Computed values

Within r²SCAN, Y₈Cu₃Si₃S₂₁ (P2₁, monoclinic) is found to have an E_above_hull of 64 meV/atom, an E_coh of 5.03 eV atom⁻¹ and a calculated density of 3.76 g/cm3.
CsYSeS (P-3m1) was studied in r2SCAN+rVV10 shifted to the HSE06 gap, where its photon energy hν at the 1 per micron onset of direct absorption equals 3.42 eV, its calculated absorption onset energy minus bandgap equals 0.86 eV, its photon energy hν at the 10 per micron onset of direct absorption equals 3.66 eV, its direct contribution to the absorption coefficient at 589 nm equals 0.00 per μm and its limiting efficiency of a 0.5-micrometre-thick solar cell based on the direct absorption spectrum equals 1.1 %.
Within HSE, C₁₃H₁₈BrNO₂ (P2₁, monoclinic) is found to have a calculated smallest direct gap of 5.27 eV and a calculated band-gap energy (incl. SOC) of 5.19 eV.
Within r²SCAN, beta-sodium metavanadate (Pnma, orthorhombic) is found to have a stiffness coefficient c11 of 71.2 GPa, a stiffness coefficient c12 of 51.2 GPa, a stiffness coefficient c13 of 13.2 GPa, a stiffness coefficient c22 of 139 GPa, a stiffness coefficient c23 of 15.9 GPa and a stiffness coefficient c33 of 33.0 GPa.